Simulation summary

When TlAuS (Pmma) is calculated with r2SCAN meta-GGA, the magnetic moment is 0.0 μ_B/atom.
We ran r2SCAN+rVV10 on Na3Se4 (P-6m2) (remark: the magnetic order is undecided) and found that its magnetic moment is 0.0 μ_B/atom.
We ran r2SCAN meta-GGA on Be4SiAs2Se3 (I-4m2) and found that its magnetic moment is 0.0 μ_B/atom.
When BaW6Br3Cl11 (P1) is calculated with r2SCAN meta-GGA, the magnetic moment is 0.0 μ_B/atom.
We ran r2SCAN meta-GGA on V6NiSi (Pm-3) and found that its magnetic moment is 0.4 μ_B/atom.
When CaPt2Be2 (I4/mmm) is calculated with r2SCAN meta-GGA, the magnetic moment is 0.0 μ_B/atom.
When SbSiSe3 (R-3) is calculated with HSE06+D3, the magnetic moment is 0.0 μ_B/atom.
When Ca2HgSi (Fm-3m) is calculated with r2SCAN meta-GGA, the magnetic moment is 0.0 μ_B/atom.
We ran r2SCAN meta-GGA on silver monoxide (Pm-3n) and found that its magnetic moment is 0.0 μ_B/atom.
We ran r2SCAN meta-GGA on Si19C4 (P-43n) and found that its magnetic moment is 0.0 μ_B/atom.
We ran r2SCANh on NdPaO4 (I41/amd) (remark: 4f moments left out) and found that its magnetic moment is 0.0 μ_B/atom.
When Fe3Zn (Pm-3m) is calculated with r2SCAN meta-GGA, the magnetic moment is 1.9 μ_B/atom.
When HgNbO2 (P-6m2) is calculated with r2SCAN meta-GGA (remark: the magnetic order is undecided), the magnetic moment is 0.1 μ_B/atom.
We ran r2SCAN meta-GGA on Be4BC (P4/mmm) and found that its magnetic moment is 0.0 μ_B/atom.
When Sn6ON7 (R3m) is calculated with r2SCAN meta-GGA, the magnetic moment is 0.0 μ_B/atom.
We ran r2SCAN meta-GGA on Ca4ZnSi7 (P3m1) and found that its magnetic moment is 0.0 μ_B/atom.
We ran r2SCAN meta-GGA on YZr3N4 (Pm-3m) and found that its magnetic moment is 0.0 μ_B/atom.
When silver metaborate (Cc) is calculated with r2SCAN meta-GGA, the magnetic moment is 0.0 μ_B/atom.
When LiPt2Ag2 (P6_3/mmc) is calculated with r2SCAN meta-GGA, the magnetic moment is 0.0 μ_B/atom.
We ran r2SCAN meta-GGA on RaPbGe (Pnma) and found that its magnetic moment is 0.0 μ_B/atom.
When Sr3RhH4O (P4/mmm) is calculated with r2SCAN+rVV10, the magnetic moment is 0.0 μ_B/atom.
When terbium niobate (P2/c) is calculated with r2SCAN meta-GGA (remark: 4f moments left out), the magnetic moment is 0.0 μ_B/atom.
We ran r2SCAN meta-GGA on TaWGe (P-62m) and found that its magnetic moment is 0.0 μ_B/atom.
When CaAg11Al (C2/m) is calculated with r2SCAN meta-GGA, the magnetic moment is 0.0 μ_B/atom.